DFT results

Q: What does LDA (VWN) give for WC-type hafnium monosulfide (+2.4% biaxial strain in the (11-20) plane)?
A: The density of states within about 0.2 eV of the Fermi energy is 0.059 states/eV per atom.

Q: What does OFR2 give for Mo<sub>2</sub>Ru<sub>3</sub>Ni (P3m1)?
A: The density of states within about 0.2 eV of the Fermi energy is 1.064 states/eV per atom.

Task: estimate the optPBE-vdW result for Hf<sub>2</sub>TaIr (P4/mmm).
Answer: density of states within about 0.2 eV of the Fermi energy 0.893 states/eV per atom and average Fermi velocity 3.792 10⁵ m/s

Q: What does r²SCAN give for Ba<sub>2</sub>TiTaO<sub>6</sub> (P4/mmm) (on the lattice of Ba2AlTaO6)?
A: The density of states within about 0.2 eV of the Fermi energy is 0.212 states/eV per atom.